Simulation summary

When SnGeSe4 (C2/m, No. 12) ((100) biaxial strain, ε = -0.75%) is calculated with PET-OMAD-S+D3(BJ) (machine-learned potential) (remark: doubtful: it relaxed to a cell whose proportions differ from the given one's by over 8%), the wavenumber of the lowest-lying optical phonon at the Brillouin zone centre (negative if imaginary) is 61.12 cm⁻¹.